Calculated properties

HSE06 ΔSCF on r2SCAN geometries predicts that an O atom (neighbours Ga at 1.84 Å (which has 4 O), In at 2.10 Å (6 O), In at 2.12 Å (5 O); 2.5 Å from the defect) at interstitial H (charge -1; as H on metal; nearest metals Zn at 1.8 Å, In at 2.0 Å, In at 2.4 Å, Ga at 2.7 Å and Ga at 2.7 Å) in non-crystalline InGaZnO<sub>4</sub> formed by cooling at 3 kelvin per picosecond (remark: not checked against measurements; a learned potential made the glass; usually not the lowest form at this charge; without the cell's charged background, about 0.2 eV higher per unit of positive charge) has an O 1s BE shift vs. mean O BE of the defect-free film of -0.30 eV. PBEsol ΔSCF on r2SCAN+rVV10 geometries predicts that a Cl atom (in Cl2Si; bonded to Si) of reacted SiH2Cl2 (split into Cl2Si (on Rh) and 2 × H (on Rh)) on bare (111)-oriented rhodium surface (coverage = 1.01/nm2) (remark: its lab check passed, but had no case like this; other products may be lower) has a Cl 2p3/2 BE (vs. E<sub>F</sub>, one-point calibration to experiment) of 198.91 eV. rev-vdW-DF2 predicts that TaF<sub>5</sub>(ads) → TaF<sub>4</sub>(ads) + F(ads) on Si-terminated TaSi<sub>2</sub>(10-12) (remark: this method puts whole depositions too far uphill) has a reaction energy E<sub>rxn</sub>, non-interacting separate adsorbates of -0.39 eV. PBE0-D3(BJ)//ωB97X-D3(BJ) predicts that gaseous Sc(MeCp)3 (name: tris(methylcyclopentadienyl)scandium) (remark: not checked against measurements) has an ionisation energy (vertical) of 6.45 eV, an adiabatic ionization energy (AIE) of 6.32 eV, a vertical electron affinity EA_v of 0.24 eV, an EA (adiabatic) of 0.50 eV and a vertical electron detachment energy of the anion of 0.53 eV. scalar-relativistic ωB97M-V predicts that the sulfur–lanthanum neutral-atom pair in isolation (lowest potential curve found, separated-atom asymptote set to zero) (remark: not checked against measurements) has a potential energy of interaction with the atoms 1.2 Å apart of 72.49 eV, a potential energy of interaction with the atoms 1.3 Å apart of 47.28 eV, a potential energy of interaction with the atoms 1.4 Å apart of 29.79 eV, a potential energy of interaction with the atoms 1.5 Å apart of 17.85 eV, a potential energy of interaction with the atoms 1.6 Å apart of 9.630 eV and a potential energy of interaction with the atoms 1.8 Å apart of 0.216 eV. r2SCAN meta-GGA predicts that arsenic replacing oxygen in α-Al<sub>2</sub>O<sub>3</sub> (charge -1, atom: O with 4 Al at 1.78 to 2.20 Å, 2.8 Å from the defect) has a ground-state partial charge on oxygen from Bader analysis of -1.68 e and a change in O Bader charge relative to the perfect crystal of -0.01 e. rev-vdW-DF2 predicts that Mo(N(CH3)2)3 adsorbed on Mo(321) has a shortest adsorbate-surface Mo-Mo bond length of 2.48 Å, a shortest N–Mo bond length between adsorbate and surface of 2.14 Å, a shortest C–Mo bond length between adsorbate and surface of 2.59 Å, a r<sub>max</sub>(Mo–N), adsorbate-internal bonds of 2.37 Å and a r<sub>max</sub>(C–N), adsorbate-internal bonds of 1.48 Å. HSE06 on r2SCAN+rVV10 geometries gives antipolar orthorhombic (Pbca) HfO2 with Se on 6.25% of the anion sites (σ = 0, Hf<sub>32</sub>O<sub>60</sub>Se<sub>4</sub> supercell) (remark: not checked against measurements) a computed band gap (counting any defect levels) of 3.47 eV. DD-PBE0 on HSE06 geometries gives Cr on Si's site in diamond cubic Si [Fd-3m] (charge -1, spin 3/2, about C3v symmetry, nucleus: Si with 4 Si at 2.33 to 2.36 Å, 4.01 Å from the atom with the most spin, mean of 3 alike) (remark: the isotropic part lacks core polarization) a ²⁹Si isotropic hf coupling (A<sub>xx</sub> + A<sub>yy</sub> + A<sub>zz</sub>)/3 of -13.8 MHz and a ²⁹Si anisotropic hyperfine parameter b (with A∥ = a + 2b) of -1.00 MHz. HSE06 ΔSCF on r2SCAN geometries predicts that an O atom (of a hydroxyl; neighbours Zn at 1.90 Å (which has 4 O), Zn at 2.05 Å (4 O); H at 1.007 Å; 1.01 Å from the defect) at interstitial H (charge -1; as a hydroxyl; nearest metals Zn at 2.3 Å, Zn at 2.4 Å, Zn at 2.5 Å, In at 2.8 Å and Zn at 3.0 Å) in a-InZnO (In:Zn = 1:2) (remark: a learned potential made the glass; metals trap two of the electrons, and in HSE06 such forms are almost never as stable as charge +1; without the cell's charged background, about 0.2 eV higher per unit of positive charge) has an O 1s BE shift vs. mean O BE of the defect-free film of 0.64 eV. PBE0-D3(BJ) on r2SCAN+rVV10 geometries gives one Ar atom in amorphous AlN (at one cell's bottleneck, in a ring of 5 Al and 5 N atoms, centred 1.68 Å from the nearest atom of the undisturbed glass, closest contact Ar to N 2.36 Å) (remark: not checked against measurements; a learned potential made the glass; bonds of the glass change; a lower path may be missing) a permeation barrier (highest point on the lowest-barrier path through the glass, relative to the free gas) of 7.16 eV and a diffusion barrier (highest point on the lowest-barrier path through the glass, relative to the lowest-energy site) of 4.03 eV. r2SCAN meta-GGA gives slip by 1/2[1-11] on the (110) plane in Al2 Cu1 [I4/mcm] (interplanar spacing 1.35 Å at the slip plane) (remark: not checked against measurements) an unstable stacking fault energy γ<sub>usf</sub> with relaxation only normal to the slip plane of 1080 mJ/m², a position of the unstable stacking fault as a fraction of the slip vector (normal relaxation only) of 0.42 and an ideal shear strength (atoms relaxed only normal to the slip plane) of 8.61 GPa.